DFT results

the study of adsorption in HSE06+D4 (starting from r2SCAN's structures) predicts that the (110) facet of RuTcHf2 in Fm-3m, No. 225 has a HSE06+D4 adsorption energy of hydrogen of -1.42 eV.